DFT results

Compound  Space group  Case  Functional  Remark  Result
reaction Ru(Me-amd)2(CO)2* → Ru(Me-amd)(CO)2* + Me-amd* on Ru(10-15) precovered with 11.8 H per nm²  -  1.69 nm² cell, Me-amd: N,N'-dimethylacetamidinate  rev-vdW-DF2  this method missed its lab check on clean surfaces' barriers; the barrier may be far too high, as the path may not begin at the reactant's lowest pose; the saddle has no imaginary mode on a rigid slab; any barrier to entering the layer is left out  energy of the transition state relative to the gas-phase reactant -3.64 eV
Si(111) with a full monolayer of OH groups in on-top sites  -  band of the bend of OH bonded to Si (4 modes per cell) at the reacting site after the step O-H* + SiMe3(NMe2) → O-SiMe3* + HNMe2, cell covering 1.2 square nanometres  r²SCAN+rVV10  an idealized termination; the product may have lower forms  share of the named motion in the band 80 %
amorphous In-Ga-Zn oxide (In:Ga:Zn = 1:4:1)  -  Zn atom (bonded to 4 O; 2.31 Å from the defect) at interstitial H (charge +1; as a hydroxyl; nearest metals Ga at 2.3 Å, Zn at 2.3 Å, Ga at 2.4 Å, Ga at 2.5 Å and In at 2.8 Å)  LAK on r²SCAN geometries  such values missed their lab check; a learned potential made the glass  quadrupole coupling C_Q of ⁶⁷Zn 29.9 MHz
the aqueous cleavage of the B-O bond of B(OH)2-OSi(OH)3 (a cluster model of borosilicate glass) by HF  -  4 further explicit waters, etchant at 1 mol/L, associative path  LC-ωPBE-D3(BJ)/SMD//B3LYP-D4  this method missed its lab check  Gibbs energy of the product complex relative to the separated reactants (25 °C) 24.9 kJ/mol
O vacancy with added S near the interface of nitrided SiO2 on the polar faces of 4H-SiC  -  0.9 Å inside the nitrided a-SiO2 layer from interface 1, the (0001) Si face of 4H-SiC  HISS  one site in one model; not checked against measurements  binding energy (positive if bound) relative to a free S atom (charge 0 before and after) 4.86 eV; binding energy (positive if bound) relative to a free S atom (Fermi level at the VBM of 4H-SiC) 3.71 eV; binding energy (positive if bound) relative to a free S atom (Fermi level at mid-gap of 4H-SiC) 4.86 eV; binding energy (positive if bound) relative to a free S atom (Fermi level at the CBM of 4H-SiC) 4.86 eV
OH on unpassivated, bare Ag(111)  -  adsorbed without dissociation, 0.87/nm²  vdW-DF2  the same calculation in r2SCAN+rVV10 missed its lab check  adsorption energy (negative if bound) -2.56 eV
4H-silicon carbide  #186  complex formed by an O interstitial defect and a H interstitial defect, spin-polarized, total moment 1 μB at charge state 0 and 0 μB at charge state -1, not the lowest-energy structure but a metastable one at charge state -1  r2SCAN meta-GGA  one charge is never the lowest (negative U); one charge would lose its carrier to a band; this method missed its lab check  transition level above valence band (0/-1) 2.73 eV; transition level below conduction band (0/-1) -0.12 eV
bixbyite indium(III) oxide  -  complex formed by a Zr-for-In substitution and a Zn-for-In substitution, charge +1, spin 1/2, on the In site with 6 O at a mean 2.19 Å and the In site with 6 O at a mean 2.19 Å, about C1 symmetry, nucleus: Zr with 6 O at 2.06 to 2.19 Å, part of the defect, 6.17 Å from the atom with the most spin  HSE06 hybrid DFT  the isotropic part lacks core polarization  axial ⁹¹Zr hyperfine coupling b (A∥ = a + 2b) -0.07 MHz
Mo(CH2CHCHCH2)3* on Mo(110)  -  -  detailed balance with unit sticking on RPBE//rev-vdW-DF2  the same calculation in rev-vdW-DF2 missed its lab check on binding energies; some starts fell apart, so it may be short-lived  log10 of the desorption rate constant in s⁻¹ (200 °C) -21.0; log10 of the desorption rate constant in s⁻¹ (300 °C) -13.9; log10 of the desorption rate constant in s⁻¹ (400 °C) -9.0
near-interfacial H_i defect in the a-HfO2/single-layer WS2 heterostructure  -  site 0.4 Å deep in the WS2 monolayer from interface 1, bound to 1 O (charge +1) or to 1 Hf (charge -1)  HSE06+D3(BJ)  one site in one model; one charge is only metastable; its depth differs with its charge; this method missed its lab check  transition level above valence band of monolayer WS2 (+1/-1) 2.26 eV; transition level below conduction band of monolayer WS2 (+1/-1) -0.19 eV; transition level above valence band of amorphous HfO2 (+1/-1) 3.51 eV; transition level below conduction band of amorphous HfO2 (+1/-1) 2.04 eV
hydroxylated anatase TiO2(001), with 4.7 terminal OH per nm²  -  O atom (in Cl2HOTi; bonded to H and Ti, and to Ti of the surface) of the adsorbed product of the step O-TiCl3* + H2O → O-TiCl2(OH)* + HCl (earlier: TiCl4 binds at O-H and loses Cl as HCl), coverage 0.78 per nm²  PBEsol ΔSCF on r²SCAN+rVV10 geometries  its lab check passed, but had no case like this; the real surface's full reconstruction is left out; the product may have lower forms  core-level O 1s binding-energy shift (relative to the substrate's own line) 1.62 eV
hcp cobalt  -  Pd–vacancy pair, in the energetically most favorable arrangement on its migration route  RPBE  a rival form or path lies close; this method missed its lab check  lowest principal value of the elastic dipole (positive if it expands the crystal) 0.7 eV; middle principal value of the elastic dipole (positive if it expands the crystal) 2.3 eV; highest principal value of the elastic dipole (positive if it expands the crystal) 4.6 eV
TiN/Al0.67Sc0.33N/TiN stack in short circuit ((0001)-oriented wurtzite film, Ti-terminated (111) electrodes)  -  8 cation planes thick, ordered alloy with zigzag chains of the rarer cation, rock-salt TiN strained to fit the film, abrupt single-domain model, polarized from bottom to top, with one added N atom in the layer of cation plane 5 from the bottom, one per 55 Å², neutral cell, planes counted from the interface that the polarization points away from  r²SCAN+rVV10  not checked against measurements; the electrode is strained by up to 5.6%  density of states at the Fermi level in cation plane 1 0.076 per eV per cation; density of states at the Fermi level in cation plane 2 0.0064 per eV per cation; density of states at the Fermi level in cation plane 3 0.00079 per eV per cation; density of states at the Fermi level in cation plane 4 0.00017 per eV per cation; density of states at the Fermi level in cation plane 5 0.00044 per eV per cation; density of states at the Fermi level in cation plane 6 0.0013 per eV per cation
H/Cu(111) at a coverage of 9.1 atoms/nm²  -  recoil ejection of Cu from the surface, Cu given 5.27 eV along the outward surface normal, 9 Cu-Cu and 2 Cu-H bonds to the rest of the surface, Δz = 0.93 Å below the highest atom, 0.66 nm² cell, 0 K, single run  r²SCAN molecular dynamics  -  force pulling the Cu back (at 132.79 fs) 0.61 eV/Å; force pulling the Cu back (at 178.99 fs) 0.26 eV/Å
a single Ir adatom at a close-packed step of Al(100)  -  -  r²SCAN+rVV10  this method missed its lab check on metal adatoms; one such structure, met by chance  adsorption energy from the free atom, once it has entered or rearranged the surface -9.082 eV
Ba- and W-codoped o-Hf0.5Zr0.5O2 (Pca2₁), Ba at 6.25% and W at 6.25% of the cation sublattice  -  stress-free, one Hf14Zr14Ba2W2O64 SQS, monodomain, 1 = long axis, 3 = polarization direction with fluorite as the nonpolar reference  DFT (PBEsol)  not checked against measurements  elastic constant C44 74 GPa; elastic constant C55 65 GPa; elastic constant C66 98 GPa